Within PBE, tetragonal Ba₂HfS₄ (space group I4/mmm, no. 139) is found to have a heat of formation of -2.0 eV/atom.

rhombohedral LiCu₃O₂ (space group R3̄m, no. 166) was studied in PBEsol, where its heat of formation equals -0.8 eV/atom.

Within SevenNet-l3i5 (machine-learned potential), monoclinic Sc₂GaAl₃N₆ (space group Cm, no. 8) is found to have a heat of formation of -1.3 eV/atom.

trigonal Sn₂Pb₃Si₃ (space group P3m1, no. 156) was studied in SevenNet-l3i5 (machine-learned potential), where its heat of formation equals 0.3 eV/atom.

Within LDA, tetragonal ZrGeO₄ (zirconium germanate) (space group I4̄m2, no. 119) is found to have a heat of formation of -2.8 eV/atom.

Within PBEsol, a sheet of TaSe2 is found to have a heat of formation of -0.8 eV/atom.

Within MS2, tetragonal NbWCSi (space group P4/mmm, no. 123) (remark: doubtful: it includes the strain energy of another functional's geometry) is found to have a heat of formation of 0.5 eV/atom.

monoclinic ordered Sn₀.₁₂₅Si₀.₈₇₅C (space group Pm, no. 6) was studied in SCAN (remark: doubtful: it includes the strain energy of another functional's geometry), where its heat of formation equals -0.1 eV/atom.

ZrHfN2 (space group P-6m2) was studied in r2SCAN+rVV10 (remark: doubtful: it includes the strain energy of another functional's geometry), where its heat of formation equals -2.0 eV/atom.

hexagonal LiNbNCl (space group P6̄m2, no. 187) was studied in PBE (remark: doubtful: it includes the strain energy of another functional's geometry), where its heat of formation equals -0.9 eV/atom.

orthorhombic CoCuSi₂ (space group Pmc2₁, no. 26) was studied in MACE-MPA-0 (machine-learned potential), where its heat of formation equals -0.2 eV/atom.

Zr2Sn3O10 (space group Cmmm) was studied in PBEsol (remark: doubtful: it includes the strain energy of another functional's geometry), where its heat of formation equals -2.3 eV/atom.

Within r2SCAN+rVV10, trigonal VMoSe₃S (space group P3m1, no. 156) (remark: doubtful: it includes the strain energy of another functional's geometry) is found to have a heat of formation of -0.9 eV/atom.

Within MACE-MPA-0 (machine-learned potential), rhombohedral SrMgS₂ (space group R3̄m, no. 166) is found to have a heat of formation of -1.7 eV/atom.

orthorhombic Au₃Cu₃Sn₂ (space group Amm2, no. 38) was studied in PET-OMAD-S (machine-learned potential), where its heat of formation equals 0.0 eV/atom.

Within PBEsol, hexagonal ordered Ta₀.₅Nb₀.₅N (space group P6̄, no. 174) is found to have a heat of formation of -1.4 eV/atom.